Computed values

ordered Mg₀.₄Zn₀.₆Se (I4̄m2) was studied in the study of doping limits (r2SCAN+rVV10, against HSE06's band edges), where its depth of the n-type pinning level below the bottom of the conduction band equals -0.08 eV, its Fermi-level limit for hole doping, measured upward from the top of the valence band equals -0.07 eV and its higher of the two doping limits, each measured into the gap from its band edge equals -0.07 eV. CsNbN₂ (Pbca) was studied in the study of doping limits (r2SCAN, against HSE06's band edges), where its depth of the n-type pinning level below the bottom of the conduction band equals -0.479 eV. Sr₃BiBr₃ (Pm3̄m) was studied in the study of doping limits (r2SCAN+rVV10, against HSE06's band edges), where its depth of the n-type pinning level below the bottom of the conduction band equals -0.48 eV and its Fermi-level limit for hole doping, measured upward from the top of the valence band equals 0.57 eV. Within the study of doping limits (r2SCAN+rVV10, against HSE06's band edges), Ga₄SnSb₂Te (I4̄2m) is found to have a depth of the n-type pinning level below the bottom of the conduction band of 0.50 eV, a Fermi-level limit for hole doping, measured upward from the top of the valence band of 0.08 eV and a doping limit (lesser of n-type and p-type) of 0.08 eV. stannite Cu₂CdSiTe₄ was studied in the study of doping limits (r2SCAN, against HSE06's band edges), where its depth of the n-type pinning level below the bottom of the conduction band equals 0.70 eV and its Fermi-level limit for hole doping, measured upward from the top of the valence band equals -0.05 eV. Within the study of doping limits (r2SCAN, against HSE06's band edges), CuSn₁₂Si₁₆As₃ (P1) is found to have a depth of the n-type pinning level below the bottom of the conduction band of 0.51 eV and a Fermi-level limit for hole doping, measured upward from the top of the valence band of 0.26 eV. CuPS (Pnma) was studied in the study of doping limits (r2SCAN+rVV10, against HSE06's band edges), where its depth of the n-type pinning level below the bottom of the conduction band equals -0.14 eV and its Fermi-level limit for hole doping, measured upward from the top of the valence band equals -1.56 eV. Within the study of doping limits (r2SCAN+rVV10, against HSE06's band edges), ordered Mg₀.₅Cd₀.₅SnSb₂ (I4̄) is found to have a depth of the n-type pinning level below the bottom of the conduction band of -0.18 eV and a Fermi-level limit for hole doping, measured upward from the top of the valence band of 0.03 eV. Within the study of doping limits (r2SCAN+rVV10, against HSE06's band edges), Li₂SnS₃ (C2/c) is found to have a depth of the n-type pinning level below the bottom of the conduction band of 0.00 eV, a Fermi-level limit for hole doping, measured upward from the top of the valence band of 0.78 eV and a doping limit (lesser of n-type and p-type) of 0.00 eV. Ag2SiO3 (P212121) was studied in the study of doping limits (r2SCAN, against HSE06's band edges), where its depth of the n-type pinning level below the bottom of the conduction band equals 0.26 eV, its Fermi-level limit for hole doping, measured upward from the top of the valence band equals -0.35 eV and its doping limit (lesser of n-type and p-type) equals -0.35 eV. silicon diselenide (SiSe₂) (P2₁/c) was studied in the study of doping limits (r2SCAN+rVV10, against HSE06's band edges), where its depth of the n-type pinning level below the bottom of the conduction band equals -0.239 eV. Within the study of doping limits (r2SCAN, against HSE06's band edges), Ca2WO5 (P21/c) is found to have a depth of the n-type pinning level below the bottom of the conduction band of 0.07 eV and a Fermi-level limit for hole doping, measured upward from the top of the valence band of 1.66 eV. Within the study of doping limits (r2SCAN+rVV10, against HSE06's band edges), Hg₄BeSe₅ (I4̄) is found to have a depth of the n-type pinning level below the bottom of the conduction band of -0.52 eV. Within the study of doping limits (r2SCAN, against HSE06's band edges), grossular (Ca₃Al₂Si₃O₁₂) is found to have a depth of the n-type pinning level below the bottom of the conduction band of 1.42 eV and a Fermi-level limit for hole doping, measured upward from the top of the valence band of 0.86 eV. rock-salt yttrium nitride (Fm3̄m) was studied in the study of doping limits (r2SCAN, against HSE06's band edges), where its depth of the n-type pinning level below the bottom of the conduction band equals -2.44 eV and its Fermi-level limit for hole doping, measured upward from the top of the valence band equals 0.07 eV. Cd₂GeS₄ (I4̄2m) was studied in the study of doping limits (r2SCAN, against HSE06's band edges), where its depth of the n-type pinning level below the bottom of the conduction band equals 0.30 eV and its Fermi-level limit for hole doping, measured upward from the top of the valence band equals 0.88 eV. Within the study of doping limits (r2SCAN, against HSE06's band edges), CuHgInTe3 (Cm) is found to have a depth of the n-type pinning level below the bottom of the conduction band of -0.054 eV and a Fermi-level limit for hole doping, measured upward from the top of the valence band of -0.01 eV. Within the study of doping limits (r2SCAN, against HSE06's band edges), Ca₆PbO₈ (Fm3̄m) is found to have a depth of the n-type pinning level below the bottom of the conduction band of 0.38 eV and a Fermi-level limit for hole doping, measured upward from the top of the valence band of 1.94 eV. Within the study of doping limits (r2SCAN, against HSE06's band edges), terbium gallium borate (TbGa₃(BO₃)₄) (R32) is found to have a depth of the n-type pinning level below the bottom of the conduction band of 1.84 eV and a Fermi-level limit for hole doping, measured upward from the top of the valence band of 1.30 eV. Within the study of doping limits (r2SCAN+rVV10, against HSE06's band edges), MgCdSe2 (P-4m2) is found to have a depth of the n-type pinning level below the bottom of the conduction band of -0.47 eV and a Fermi-level limit for hole doping, measured upward from the top of the valence band of 0.15 eV. In₃AsP₂ (Cc) was studied in the study of doping limits (r2SCAN+rVV10, against HSE06's band edges), where its depth of the n-type pinning level below the bottom of the conduction band equals -0.929 eV and its Fermi-level limit for hole doping, measured upward from the top of the valence band equals -0.56 eV. Within the study of doping limits (r2SCAN+rVV10, against HSE06's band edges), In₂GeS (I4̄2d) is found to have a depth of the n-type pinning level below the bottom of the conduction band of -0.642 eV and a Fermi-level limit for hole doping, measured upward from the top of the valence band of 0.41 eV. pseudowollastonite-type strontium metasilicate was studied in the study of doping limits (r2SCAN, against HSE06's band edges), where its depth of the n-type pinning level below the bottom of the conduction band equals 0.49 eV and its Fermi-level limit for hole doping, measured upward from the top of the valence band equals 1.04 eV. Within the study of doping limits (r2SCAN, against HSE06's band edges), chalcopyrite magnesium silicon phosphide is found to have a depth of the n-type pinning level below the bottom of the conduction band of -0.44 eV and a Fermi-level limit for hole doping, measured upward from the top of the valence band of 0.29 eV. wurtzite MgTe (P63mc) was studied in the study of doping limits (r2SCAN, against HSE06's band edges), where its depth of the n-type pinning level below the bottom of the conduction band equals -0.05 eV and its Fermi-level limit for hole doping, measured upward from the top of the valence band equals 0.14 eV. Rb2ZnGeTe4 (I-42m) was studied in the study of doping limits (r2SCAN, against HSE06's band edges), where its depth of the n-type pinning level below the bottom of the conduction band equals 0.26 eV. Ca₃C₃Br₂ (Cmcm) was studied in the study of doping limits (r2SCAN+rVV10, against HSE06's band edges), where its depth of the n-type pinning level below the bottom of the conduction band equals -0.74 eV and its Fermi-level limit for hole doping, measured upward from the top of the valence band equals 0.52 eV. ZnIn₂SnSb₄ (I4̄2m) was studied in the study of doping limits (r2SCAN+rVV10, against HSE06's band edges), where its depth of the n-type pinning level below the bottom of the conduction band equals -0.02 eV, its Fermi-level limit for hole doping, measured upward from the top of the valence band equals -0.12 eV and its doping limit (lesser of n-type and p-type) equals -0.12 eV. Sr2PbO4 (Pbam) was studied in the study of doping limits (r2SCAN, against HSE06's band edges), where its depth of the n-type pinning level below the bottom of the conduction band equals -0.33 eV and its Fermi-level limit for hole doping, measured upward from the top of the valence band equals 0.98 eV. TlAgCdTe₃ (Cm) was studied in the study of doping limits (r2SCAN+rVV10, against HSE06's band edges), where its depth of the n-type pinning level below the bottom of the conduction band equals -0.02 eV, its Fermi-level limit for hole doping, measured upward from the top of the valence band equals 0.18 eV and its doping limit (lesser of n-type and p-type) equals -0.02 eV. ordered SnTe₀.₂₅S₀.₇₅ (Pm) was studied in the study of doping limits (r2SCAN+rVV10, against HSE06's band edges), where its depth of the n-type pinning level below the bottom of the conduction band equals 0.36 eV. Within the study of doping limits (r2SCAN, against HSE06's band edges), Cu2CdSiTe2S2 (Fmm2) is found to have a depth of the n-type pinning level below the bottom of the conduction band of 0.65 eV.